Simulation summary

Task: estimate the PET-MAD-S 1.6 (machine-learned potential) result for TaV2C2 in R-3m (-0.8% biaxial strain in the (11-20) plane).
Answer: atomic volume 10.8 A^3/atom